formula; symmetry; functional; remark; energy of mixing from InSb and InAs in the P63mc structure [meV/atom]
trigonal In6SbAs5; P31m, No. 157; DFT-PBE; doubtful: it includes the strain energy of another functional's geometry; 6.703